Compound, Space group, Case, Theory, Relaxation volume Ω_rel of an interstitial hydrogen atom [Å3], net cell magnetic moment change ΔM for one added H atom [μB]
Pb4CdTe5, I4/m, interstitial H, r2SCAN+rVV10, 9.2, 0.00
cubic NiAlSi, "F-43m, #216", hydrogen interstitial defect, r2SCAN, 2.8, 0.00
tetragonal SrPd₂As₂, "P4/mmm, #123", hydrogen interstitial defect, r2SCAN, 2.4, 0.00
Ca3MgTe4, Cmmm, interstitial H, r2SCAN, 4.4, 0.00
zinc-blende BP, F-43m, interstitial H, r2SCAN+rVV10, 7.1, 0.97
triclinic Mg₂₁Ta₁₀N₃₀, "P1, #1", hydrogen interstitial defect, r2SCAN, -3.4, 0.00